Computed values

When an O atom (neighbours Ga at 1.85 Å (which has 4 O), Ga at 1.88 Å (5 O), In at 2.27 Å (4 O); 2.61 Å from the defect) at an O vacancy (charge +1; the missing O was bonded to 2 In, 1 Ga and 1 Zn; nearest metals In at 2.0 Å, Zn at 2.2 Å, Ga at 2.3 Å, In at 2.8 Å and Zn at 3.2 Å) in amorphous InGaZnO4 is calculated with HSE06 on r2SCAN geometries (remark: a learned potential made the glass; it may ionize in a larger cell; this form is never the stable one in HSE06), the local s spin magnetization inside the PAW sphere is 0.010 electrons and the p-projected spin density integrated over the atomic PAW sphere is 0.031 electrons.